The reaction Ru(dmbd)(CO)3 → C9H9O3Ru* + H* (by C-H scission; Ru(dmbd)(CO)3 = tricarbonyl(2,3-dimethylbutadiene)ruthenium) at a full inhibitor layer of ethanol (bound by EtOH → C2H5O* + ½ H2; 5.7 per nm²), less one molecule per cell, on clean ruthenium (0001) surface (1.57 nm² cell) was studied in r2SCAN+rVV10 (remark: an unconfirmed saddle; the inhibitors move aside, over an unknown barrier), where its Bader charge of the reacting Ru atom at the transition state equals 0.10 e, its Bader charge of the reacting C atom at the transition state equals -0.30 e and its Bader charge of the reacting H atom at the transition state equals -0.03 e.